First-principles data

| formula | symmetry | system | functional | remark | result |
|---|---|---|---|---|---|
| Sc4GeAlC2 | P-6m2 | +3% uniaxial strain along [0001], other dimensions held | PET-OMat-S (machine-learned potential) | - | elastic strain energy 8.879 meV per atom; σ (uniaxial, tension positive) 5.396 GPa |
| TaWMo2 | P2/m | -1% biaxial strain in the (001) plane | EAM (force field) | - | elastic strain energy 4.573 meV per atom; avg. in-plane stress (+ = tension) -4.558 GPa |
| Ir₄CuFeSe₈ | No. 216 | +0.5% uniaxial strain along [001] | PET-OMat-S (machine-learned potential) | not the ground state | elastic strain energy 0.119 meV per atom; σ (uniaxial, tension positive) 0.387 GPa |
| NiCo₂RuSi₈ | No. 47 | +1.5% biaxial strain in the (001) plane | PBEsol | doubtful | elastic strain energy 4.117 meV per atom |
| PbSn₂Si₅ | No. 6 | +2.4% biaxial strain in the (001) plane | GFN1-xTB (tight binding) | - | elastic strain energy 10.44 meV per atom; avg. in-plane stress (+ = tension) 2.630 GPa |
| Cd₂Mg₂SeTe₃ | No. 38 | -1% uniaxial strain along [001] | PBE | - | elastic strain energy 0.238 meV per atom; σ (uniaxial, tension positive) -0.228 GPa |
| Zr₃HfO₈ | No. 38 | -3% biaxial strain in the (001) plane | r2SCAN | - | elastic strain energy 40.00 meV per atom; avg. in-plane stress (+ = tension) -19.41 GPa |
| SnCs₂Br₃I₃ | No. 160 | +1% biaxial strain in the (11-20) plane | PET-MAD-S 1.6 (machine-learned potential) | - | elastic strain energy 0.436 meV per atom; avg. in-plane stress (+ = tension) 0.174 GPa |
| FeCo | No. 187 | -1.5% biaxial strain in the (0001) plane, other dimensions held | MEAM (force field) | - | elastic strain energy 7.519 meV per atom; avg. in-plane stress (+ = tension) -7.316 GPa |
| Sb₂Te₃ | No. 166 | -1% biaxial strain in the (0001) plane | PET-MAD-S 1.6+D3(BJ) (machine-learned potential) | - | elastic strain energy 1.267 meV per atom; avg. in-plane stress (+ = tension) -0.644 GPa |
| In₃Ag₆Au₅ | No. 156 | -1.5% biaxial strain in the (0001) plane | PBEsol | doubtful | elastic strain energy 3.502 meV per atom |
| AgNi | No. 166 | +3% biaxial strain in the (11-20) plane | r2SCAN | doubtful: it includes the strain energy of another functional's geometry | elastic strain energy 31.61 meV per atom |